{"formula": "interstitial O near the interface of amorphous HfO2 on amorphous InGaZnO4", "case": "0.7 Å into the amorphous InGaZnO4 from interface 1, bonded to 1 In + 1 O at charge +1, bonded to 1 Ga + 1 In + 1 Zn at charge -2", "xc": "HISS", "remark": "one site in one model; shallow levels aren't counted; includes a wider rearrangement of the stack; the defect moves or rebonds away from this site; its depth differs with its charge", "stable charge with the Fermi level at the VBM of amorphous InGaZnO4 [e]": 1, "stable charge with the Fermi level at the CBM of amorphous InGaZnO4 [e]": -2}
{"formula": "AlSc", "sg": "Pm-3m, no. 221", "case": "aluminum-site manganese", "xc": "RPBE on r2SCAN geometries", "remark": "not checked against measurements", "solution energy (against bulk Mn and bulk Al) [eV]": 0.69}
{"formula": "a-GaZnO (Ga:Zn = 2:1)", "case": "Ga atom (with a share of the trapped electrons; neighbours O at 1.86, 1.88 and 2.03 Å; nearest metal Ga at 2.72 Å; 1.51 Å from the defect) at an O vacancy (charge 0; the missing O was bonded to 2 Ga and 1 Zn; nearest metals Ga at 1.5 Å, Ga at 1.7 Å, Zn at 2.6 Å, Zn at 3.2 Å and Ga at 3.6 Å)", "xc": "LAK on r2SCAN geometries", "remark": "such values missed their lab check; a learned potential made the glass", "quadrupole coupling C_Q of ⁷¹Ga [MHz]": 20.3, "field-gradient asymmetry η": 0.62}
{"formula": "gas-phase dissociative electron attachment e⁻ + Se(OH)(OtBu) → Se(OtBu) + OH⁻", "xc": "ωB97M-V//ωB97X-D3(BJ)", "remark": "not checked against measurements", "thermochemical threshold energy at 0 K [eV]": 1.13}
{"formula": "CH3CH2I(ads) → CH2CH2I(ads) + H(ads) on Rh(111) at a CH2CHCH2 precoverage of 3.0 nm⁻²", "case": "in-plane cell area 1.01 nm²", "xc": "harmonic transition-state theory on r2SCAN+rVV10//rev-vdW-DF2", "remark": "the same calculation in rev-vdW-DF2 missed its lab check on clean surfaces' barriers; the layer rearranges into a higher form than its reference, and a lower one may exist; an adsorbed state may be short-lived; the slab's lower magnetic state isn't used", "log10 of the backward rate constant in s⁻¹ (300 °C, per site at unit coverages)": 6.3}
{"formula": "In2O3(111) (bixbyite, Ia-3, fluorinated surface, 3.4 F/nm²)", "case": "ligand transfer F* + Al(CH3)3 → CH3* + AlF(CH3)2, which hands CH3 to a top In atom (originally bonded to 3 O and 3 F; already with 2 CH3 in place of as many F; already 2.7 Å from its original site), surface area of 1.78 nm² per cell", "xc": "HSE06-D3(BJ)//r2SCAN+rVV10", "remark": "r2SCAN+rVV10 missed its lab check on barriers; a higher saddle may lie on the way", "transition-state energy (relative to the separated reactants) [eV]": -1.13}
{"formula": "amorphous CaMgSi2O6", "case": "reaction Mg-O + NH3 → Mg-NH2 + H-O of one molecule with one Mg-O bond, at one 2.19 Å bond picked as typical, with the attacked Mg bonded to 6 O, and the leaving O to 1 Si, 2 Mg and 1 Ca at angles of 93°, 113° and 138° to the bond, with the molecule beside it, before it reacts", "xc": "r2SCAN+rVV10", "remark": "a learned potential made the glass; other bonds change too", "distance from the attacked Mg to the leaving O [Å]": 2.11, "distance from the attacked Mg to the molecule's N [Å]": 3.13, "distance from the molecule's N to the transferred H [Å]": 1.02, "distance from the leaving O to the transferred H [Å]": 4.19}
{"formula": "baddeleyite-type hafnium(IV) oxide", "case": "hafnium-site beryllium, charge -1, spin 1/2, about C1 symmetry, nucleus: O with 3 Hf at 2.09 to 2.18 Å and 1 O at 2.19 Å, 2.19 Å from the atom with the most spin", "xc": "HSE06 hybrid DFT", "remark": "this charge is never the stable one", "net p spin on the atom (in its PAW sphere) [electrons]": 0.265}
{"formula": "amorphous indium gallium zinc oxide with an atomic ratio of In:Ga:Zn = 1:4:1", "case": "O atom (bonded to 3 Ga; 1.99 Å from the defect) at an O vacancy holding one H (charge -1; as H on metal; the missing O was bonded to 1 In and 3 Ga; nearest metals Ga at 1.8 Å, Ga at 2.0 Å, In at 2.5 Å, Ga at 2.5 Å and Ga at 3.1 Å)", "xc": "r2SCAN meta-GGA", "remark": "such values missed their lab check; a learned potential made the glass; metals trap two of the electrons, and in HSE06 such forms are almost never as stable as charge +1", "quadrupole coupling C_Q of ¹⁷O [MHz]": 5.14, "field-gradient asymmetry η": 0.58}
{"formula": "Si0.5Ge0.5(100)-(2×1), with one Cl on each dimer atom", "case": "etch step (*Si)SiCl3 + Cl(g) → *Si• + SiCl4(g) (Cl• breaking the last Si-Si back bond; once the site has reacted with 2 Cl2), at a site where one Si atom starts bonded to Cl at 2.05, Cl at 2.06, Cl at 2.06, Si at 2.46 Å, 1.22 nm² cell", "xc": "rev-vdW-DF2//r2SCAN+rVV10", "remark": "r2SCAN+rVV10 missed its lab check on barriers; includes the strain of a crowded layer; one random arrangement of the alloy; semilocal DFT tends to lower or remove radicals' barriers; without the halogen atom's spin-orbit coupling", "transition-state energy (relative to the separated reactants) [eV]": -0.20}
{"formula": "(001)-oriented polar orthorhombic Hf0.5Zr0.5O2 (space group Pca2_1) between short-circuited oxygen-terminated IrO2(100) electrodes", "case": "8 cation planes thick, ordered alloy, rutile IrO2 strained to fit the film, abrupt single-domain model, polarization counted from cubic fluorite, with 1/2 O added and 1/2 H added for each outermost cation at its top interface, polarized toward the top interface", "xc": "PBEsol on r2SCAN+rVV10 geometries", "remark": "the same calculation in HSE06 missed its lab check; sensitive to spin", "electron barrier (interface that the polarization points away from) [eV]": 3.11, "electron barrier (interface that the polarization points toward) [eV]": 3.24, "hole barrier (interface that the polarization points away from) [eV]": 0.94, "hole barrier (interface that the polarization points toward) [eV]": 0.82}
{"formula": "decomposition of adsorbed Ir(CH2CH)(C2H4) to adsorbed Ir(CH2CH) and adsorbed C2H4 on the Ir(100) surface", "xc": "harmonic transition-state theory on RPBE//rev-vdW-DF2", "remark": "the saddle is mainly another motion than the bond's breaking", "log10 of the forward rate constant in s⁻¹ (200 °C)": 2.2, "log10 of the forward rate constant in s⁻¹ (300 °C)": 3.9, "log10 of the forward rate constant in s⁻¹ (400 °C)": 5.1, "log10 of the backward rate constant in s⁻¹ (300 °C, per site at unit coverages)": 7.4}
{"formula": "interstitial Na in amorphous Ta39Al14N47", "case": "inserted into the largest voids, then relaxed, average over sites", "xc": "PBEsol on r2SCAN geometries", "remark": "not checked against measurements; a learned potential made the glass", "solution energy (against bulk Na) [eV]": 0.87}
{"formula": "Ge(100) 2×1 with both atoms of every dimer bearing one H, and F in place of 6.3 H per nm²", "case": "surface area of 1.28 nm² per cell", "xc": "r2SCAN+rVV10", "remark": "this method missed its lab check on level shifts", "shift of the vacuum level from the unmodified surface (against the potential deep in the slab) [eV]": 2.41}
{"formula": "Zr2Al2O7 (amorphous)", "case": "one N2 molecule, static structure, most stable location in one simulation box, center-to-nearest-atom distance in undisturbed glass: 1.86 Å, shortest contact: N···O 2.28 Å", "xc": "r2SCAN+rVV10", "remark": "a learned potential made the glass; for the intact gas, which may also react with the glass", "harmonic wavenumber of the guest with the glass held still (highest mode) [cm-1]": 2270, "harmonic wavenumber of the guest with the glass held still (2nd highest mode) [cm-1]": 400, "harmonic wavenumber of the guest with the glass held still (3rd highest mode) [cm-1]": 360, "harmonic wavenumber of the guest with the glass held still (4th highest mode) [cm-1]": 260, "harmonic wavenumber of the guest with the glass held still (5th highest mode) [cm-1]": 250, "harmonic wavenumber of the guest with the glass held still (6th highest mode) [cm-1]": 140}
{"formula": "substitutionally Sb-doped MgZnO2 (Pmc21), Sb_Zn on 3.12% of the Zn sites, 6.6×10²⁰ cm⁻³", "case": "ordered alloy, periodic neutral dopants, undoped r2SCAN lattice, site symmetry m, no SOC", "xc": "TASK on r2SCAN geometries", "remark": "the same calculation in HSE06 missed its lab check; another form is close in energy, and other methods may prefer it", "rise of the absorption edge (undoped host with as many electrons in rigid bands) [eV]": 0.695, "optical effective mass (undoped host with as many electrons in rigid bands) [m_e]": 0.459, "unscreened plasma energy (undoped host with as many electrons in rigid bands) [eV]": 1.41}
{"formula": "chlorine incorporated in place of oxygen in an amorphous In-Ga-O network (In-to-Ga ratio of 1 to 5)", "case": "at the oxygen site whose three bonds to gallium measured 1.87, 1.91 and 1.92 Å before defect formation", "xc": "HSE06 (relaxed in HSE06)", "remark": "a learned potential made the glass; not checked against measurements; one site in one model; includes a lasting rearrangement of the glass", "Fermi level, counted upwards from the conduction band minimum, at which the ion takes two electrons and parts into a neutral O vacancy and a distant ion (charge +1) [eV]": 0.26}
{"formula": "amorphous ZrSiO4", "case": "reaction Si-O + NH3 → Si-NH2 + H-O of one molecule with one Si-O bond, at one 1.64 Å bond picked for a low transition state, with the attacked Si bonded to 4 O, and the leaving O to 1 Si and 2 Zr at angles of 100° and 137° to the bond", "xc": "transition-state theory on r2SCAN+rVV10", "remark": "not checked against measurements; a learned potential made the glass; other bonds change too; includes the molecule's move from another atom, where it may react more easily; no tunnelling or back reaction", "log10 of the prefactor in s⁻¹ (including the zero-point term, 25 °C)": 14.4, "log10 of the prefactor in s⁻¹ (including the zero-point term, 400 °C)": 13.2, "log10 of the prefactor in s⁻¹ (including the zero-point term, 900 °C)": 12.8}
{"formula": "monoclinic zirconium(IV) oxide", "sg": "P21/c, no. 14", "case": "zirconium-site yttrium adjacent to oxygen-site chlorine, charge -1, spin 1/2, on the O site with 3 Zr at a mean 2.09 Å, about C1 symmetry, nucleus: Zr with 7 O at 2.06 to 2.29 Å, 3.11 Å from the atom with the most spin", "xc": "PBEsol on HSE06 geometries", "remark": "not checked against measurements; the sign means little, as η is near 1", "quadrupole coupling eQVzz/h of ⁹¹Zr [MHz]": 8.54}
{"formula": "amorphous Ga-Zn oxide (Ga:Zn = 5:1)", "case": "O atom (of a hydroxyl; neighbours Ga at 1.87 Å (which has 5 O), Ga at 2.03 Å (4 O); H at 0.970 Å; 0.97 Å from the defect) at interstitial H (charge -1; as a hydroxyl; nearest metals Ga at 2.4 Å, Ga at 2.6 Å, Ga at 2.7 Å, Zn at 3.0 Å and Ga at 3.2 Å)", "xc": "r2SCAN ΔSCF", "remark": "a learned potential made the glass; metals trap two of the electrons; without the cell's charged background, about 0.2 eV higher per unit of positive charge", "core-level O 1s binding-energy shift (relative to its element's mean in the defect-free film) [eV]": 0.51}
{"formula": "Ru (elemental ruthenium)", "sg": "P63/mmc, no. 194", "case": "ordered alloy formed by replacing 1 out of every 16 Ru atoms with Mg, charge-neutral Ru15Mg cell with P-6m2 symmetry, under [0001] uniaxial tensile stress, remaining stresses zero", "xc": "r2SCAN meta-GGA", "remark": "run without spin, though a magnetic state lies lower at the highest stress", "transverse strain (perpendicular to the load and to [2-1-10], at 15% tensile strain) [%]": -2.8, "transverse strain (perpendicular to the load and to [2-1-10], at 17.5% tensile strain) [%]": -3.2, "transverse strain (perpendicular to the load and to [2-1-10], at 20% tensile strain) [%]": -3.6}
{"formula": "β-Si3N4(10-10) with a mixed termination of 4.5 NH2 nm⁻² and 4.5 NH nm⁻²", "case": "etch step (*N)2Si(OH)2 + H2O(g) → (*N)Si(OH)3 + *NH (H2O breaking the Si-N back bond; once the site has reacted with 1 H2O), simulation cell of 1.32 nm²", "xc": "transition-state theory on r2SCAN+rVV10", "remark": "this method missed its lab check on barriers; a lower path may exist", "log10 of the rate of crossing the barrier in s⁻¹ (from the gas at 1 Torr, per free site, 250 °C)": -13.7, "log10 of the rate of crossing the barrier in s⁻¹ (from the gas at 1 Torr, per free site, 600 °C)": -7.4, "log10 of the rate constant of crossing the barrier in s⁻¹ (from the adsorbed state, 25 °C)": -25.5, "log10 of the rate constant of crossing the barrier in s⁻¹ (from the adsorbed state, 250 °C)": -9.5, "log10 of the rate constant of crossing the barrier in s⁻¹ (from the adsorbed state, 600 °C)": -1.0}
{"formula": "a single Mg adatom on Pt(111)", "case": "unreacted with the surface", "xc": "r2SCAN+rVV10", "remark": "this method missed its lab check; the program warned about an electronic state", "binding energy against the free atom (positive if bound) [eV]": 3.51}
{"formula": "a-HfF4", "case": "reaction Hf* + 4 F* + 3 Si(CH3)3(OCH3)(g) → Hf vacancy + HfF(OCH3)3(g) + 3 SiF(CH3)3(g) at a top Hf atom (originally bonded to 6 F), surface area of 1.39 nm² per cell", "xc": "r2SCAN+rVV10", "remark": "this method missed its lab check on which materials etch; one site of one small amorphous model", "overall reaction energy per atom removed [eV]": 2.67}
{"formula": "In-substituted diamond (Fd-3m, In/(In+C) = 1.56%, In content 2.8×10²¹ cm⁻³)", "case": "neutral dopants on a regular lattice, r2SCAN cell of the dopant-free crystal, SOC off", "xc": "r2SCAN meta-GGA", "remark": "not checked against measurements", "shift on doping of the lowest level into which the conduction band edge splits (minority spin) [eV]": 0.022, "spectral weight of the lowest level into which the conduction band edge splits (minority spin) [%]": 48, "shift on doping of the second-lowest level into which the conduction band edge splits (minority spin) [eV]": 0.106, "spectral weight of the second-lowest level into which the conduction band edge splits (minority spin) [%]": 40}
{"formula": "wurtzite ZnS with 41.7% Ca on the cation sublattice", "case": "0 GPa, Zn28Ca20S48 quasirandom supercell, single configuration", "xc": "DFT (PBEsol)", "remark": "not checked against measurements", "electromechanical coupling kt² [%]": 17.8}
{"formula": "amorphous Ta2O5 with a surface OH density of 4.7 nm⁻²", "case": "O atom (in C4H14N2OZr; bonded to H and Zr; accepting an H bond from O, donating an H bond to O) of the adsorbed product of the step O-Zr(NMe2)3* + H2O → O-Zr(NMe2)2(OH)* + HNMe2 (earlier: Zr(NMe2)4 binds at O-H and loses NMe2 as HNMe2), 0.79 nm⁻² coverage", "xc": "r2SCAN+rVV10", "remark": "one small patch, and a learned potential made the glass; the surface is metastable, as it has a lower form; one NMe2 had taken a further hydrogen beforehand, which the equation doesn't show; the product may have lower forms", "bond length O-H [Å]": 0.97, "bond length O-Zr [Å]": 1.95, "hydrogen-bond length from H to its acceptor (accepted from O) [Å]": 2.03, "hydrogen-bond length from H to its acceptor (donated to O) [Å]": 1.90, "height above the adsorbate-free surface's top heavy atom [Å]": -0.4}
{"formula": "TiO2 (amorphous)", "case": "reaction Ti-O + H2S → Ti-SH + H-O of one molecule with one Ti-O bond, at one 2.08 Å bond picked for a low transition state and for a low product, with the attacked Ti bonded to 5 O, and the leaving O to 2 Ti at an angle of 143° to the bond, with the molecule beside it, before it reacts", "xc": "r2SCAN+rVV10", "remark": "a learned potential made the glass; other bonds change too", "Bader charge of the attacked Ti [e]": 2.31, "Bader charge of the leaving O [e]": -1.14, "Bader charge of the molecule's S [e]": 0.05, "Bader charge of the transferred H [e]": 0.01}
{"formula": "alpha-Al2O3", "sg": "R-3c", "case": "Rh on Al's site, charge +1, spin 1/2, about C1 symmetry, nucleus: O with 3 Al at 1.89 to 2.05 Å and 1 Rh at 1.98 Å, 1.98 Å from the atom with the most spin, mean of 2 alike", "xc": "PBEsol on HSE06 geometries", "isotropic ¹⁷O hyperfine coupling a [MHz]": -1.31, "axial ¹⁷O hyperfine coupling b (A∥ = a + 2b) [MHz]": -5.00, "quadrupole coupling eQVzz/h of ¹⁷O [MHz]": -4.04, "net spin on the atom (in its Voronoi cell) [electrons]": 0.026}
{"formula": "polar orthorhombic (Pca21) HfO2 with Er on 6.25% of the cation sites and compensating vacancies on 1.56% of the O sites", "case": "(001) film at 0% biaxial strain, one quasi-random Hf30Er2O63 cell, uniform polarization reversal with the polar and spacer layers swapping roles", "xc": "DFT (PBEsol)", "remark": "not checked against measurements", "energy of the reversed state relative to the start, with the dopants left in place [meV per formula unit]": 16.0, "spontaneous polarization (half the charge switched along c) [μC/cm²]": 49.5}
{"formula": "ordered Ga0.75Al0.25P", "sg": "P-43m, no. 215", "case": "arsenic interstitial, ordered alloy", "xc": "HSE06 hybrid DFT", "distance from the As atom to its nearest neighbour, Ga (charge -1) [Å]": 2.30}
{"formula": "reaction HCl* → Cl* + H* on Ru/Si-terminated CsCl-type RuSi(110) precovered with 6.2 P per nm²", "case": "in-plane cell area 0.97 nm²", "xc": "optB88-vdW//rev-vdW-DF2", "remark": "the same calculation in rev-vdW-DF2 missed its lab check on clean surfaces' barriers; the surface itself rearranges", "reverse activation barrier from the separately adsorbed products [eV]": 0.83}